Calculated properties

compound & space group & case & functional & N(E) within ~0.4 eV of E$_{F}$ [states/eV per atom] \\
\hline
discandium carbide (Sc$_{2}$C) & P-3m1 & - & SG4 & 0.816 \\
Sb$_{2}$AsS$_{2}$ & C2/m & - & DFT (LDA) & 0.051 \\
Sn$_{2}$Si$_{4}$CGe$_{5}$ & R3 & - & r2SCAN+SOC & 0.099 \\
Ca2HfZrSb4 & P2/m & neutral Ca vacancy (site 1 of 2), 32-atom cell & BLYP & 0.300 \\
A15 Nb3Si & Pm-3n & Au substituting for Si, 1 in 8 & r2SCAN+SOC & 0.966 \\
Sc3Ni2Cu3 & P-62m & - & DFT (LDA) & 0.728 \\
infinite-layer SrCuO$_{2}$ & P4/mmm & nitrogen substitutional on oxygen, 1 in 16 & DFT (r2SCAN) & 0.302 \\
Pd$_{6}$SnSb$_{2}$ & P-62m & neutral palladium vacancy (12-fold site), 27-atom cell & v2-sregTM & 0.394 \\
Ge$_{2}$Si$_{5}$C & P3m1 & neutral carbon on the silicon site (site 4 of 5), 32-atom cell & BEEF-vdW & 0.084 \\
BeCu$_{3}$S$_{4}$ & P-43m & - & LAK & 0.595 \\
Sc$_{2}$ZrCoCu$_{2}$Al$_{3}$ & Amm2 & - & r2SCAN+rVV10 & 0.787 \\
CoNiGe$_{4}$ & Fmmm & neutral nickel vacancy, 24-atom cell & hybrid DFT (HSE06) & 0.284 \\
Sr$_{2}$Pt$_{3}$PdSi$_{4}$ & P-4m2 & neutral palladium on the silicon site (site 1 of 3), 30-atom cell & DFT-PBEsol & 0.510 \\
La$_{5}$Si$_{3}$O & P6$_{3}$/mcm & - & HSEsol & 0.407 \\
Zr4InSiC2 & P-6m2 & - & hybrid DFT (HSE06) & 0.292 \\
Mg$_{2}$InN & R-3m & neutral magnesium on the indium site, 28-atom cell & DFT (LDA) & 0.247 \\